Calculated properties

DD-r2SCAN predicts that Al(Ga)-V(Zn) in IGZO (P2/m, No. 10) (with its cations ordered, net spin 1 μB at charge +1 and 0 μB at charge 0) (remark: one charge is never the lowest (negative U)) has a ΔQ (+1/0) of 3.33 amu^½ Å and a maximum displacement of any atom between the q = +1 and q = 0 geometries of 0.29 angstrom.
DD-r2SCAN predicts that S(C)-N(i) in 4H-silicon carbide (P6_3mc, No. 186) (on the hexagonal site of C, net spin 0 μB at charge +1 and 1 μB at charge 0, in a metastable form at charge 0) (remark: one charge is never the lowest (negative U)) has a ΔQ (+1/0) of 1.32 amu^½ Å and a maximum displacement of any atom between the q = +1 and q = 0 geometries of 0.20 angstrom.
r²SCAN gives Al(Si)-Pt(Si) in silicon-I (net spin 1 μB at charge 0 and 0 μB at charge -1) (remark: the spin is unsure) a ΔQ (0/-1) of 2.39 amu^½ Å and a maximum displacement of any atom between the q = 0 and q = -1 geometries of 0.13 angstrom.
HSE predicts that interstitial O near the interface in model 2 of a-SiO2 on a-InGaZnO4 (5.2 Å into the amorphous InGaZnO4 from interface 2, bonded to 1 O at charge +2, bonded to 1 Si + 2 Zn at charge -2) (remark: one site in one model; a metastable level; the glass itself may hold the carrier; the defect moves or rebonds away from this site; its depth differs with its charge; this method missed its lab check; includes rebonding) has a ΔQ (0/-1) of 21.8 amu^½ Å.
r²SCAN predicts that Be(Ga)-V(Ga) in α-gallium nitride (net spin 2 μB at charge -2 and 1 μB at charge -3) (remark: the pair isn't bound at some charges) has a ΔQ (-2/-3) of 1.38 amu^½ Å and a maximum displacement of any atom between the q = -2 and q = -3 geometries of 0.08 angstrom.
HSE gives the point defect Ag(In) in c-indium oxide (on the In site with 6 O neighbours at a mean 2.19 Å, net spin 0 μB at charge 0 and 1 μB at charge -1) a ΔQ (0/-1) of 2.03 amu^½ Å and a maximum displacement of any atom between the q = 0 and q = -1 geometries of 0.20 angstrom.
HISS gives P on O's site in wurtzite ZnO (P63mc) (net spin 1 μB at charge 0 and 0 μB at charge -1) a ΔQ (0/-1) of 2.31 amu^½ Å and a maximum displacement of any atom between the q = 0 and q = -1 geometries of 0.16 angstrom.
r²SCAN predicts that N on As's site next to a vacancy of As in zinc-blende GaAs (F-43m) (net spin 0 μB at charge +3 and 1 μB at charge +2) (remark: one charge is never the lowest (negative U); one charge would lose its carrier to a band) has a ΔQ (+3/+2) of 4.97 amu^½ Å and a maximum displacement of any atom between the q = +3 and q = +2 geometries of 0.35 angstrom.
DD-r2SCAN predicts that V(O)-V(O) in HZO (Pc, No. 7) (on the O site with 2 Hf + 2 Zr neighbours at a mean 2.19 Å and the O site with 2 Hf + 2 Zr neighbours at a mean 2.19 Å, net spin 1 μB at charge -1 and 0 μB at charge -2, in a metastable form at charge -2) (remark: one charge is never the lowest (negative U)) has a ΔQ (-1/-2) of 2.03 amu^½ Å and a maximum displacement of any atom between the q = -1 and q = -2 geometries of 0.13 angstrom.
r²SCAN predicts that the point defect Fe(i) in α-alumina (net spin 1 μB at charge -1 and 2 μB at charge -2) (remark: one charge is never the lowest (negative U); the spin is unsure) has a ΔQ (-1/-2) of 6.06 amu^½ Å and a maximum displacement of any atom between the q = -1 and q = -2 geometries of 0.64 angstrom.
HSE06+D3(BJ) predicts that an O vacancy near the interface of amorphous HfO2 on monolayer WS2 (6.1 Å into the amorphous HfO2 from interface 2, at a site bonded to 3 Hf) (remark: one site in one model; one charge is only metastable; a nearby site is lower; a lower state of another sort isn't counted; not converged with the cell's size; a lower structure may be missing; this method missed its lab check; includes rebonding) has a ΔQ (+2/0) of 20.7 amu^½ Å.
HSE predicts that Hf(Si)-O(i) in β-silicon nitride (net spin 1 μB at charge -1 and 0 μB at charge -2, in a metastable form at charge -1) (remark: one charge is never the lowest (negative U)) has a ΔQ (-1/-2) of 1.48 amu^½ Å and a maximum displacement of any atom between the q = -1 and q = -2 geometries of 0.12 angstrom.
HISS gives O(C)-V(C) in cubic diamond (carbon) (net spin 3 μB at charge -1 and 2 μB at charge -2) (remark: the spin is unsure) a ΔQ (-1/-2) of 0.73 amu^½ Å and a maximum displacement of any atom between the q = -1 and q = -2 geometries of 0.17 angstrom.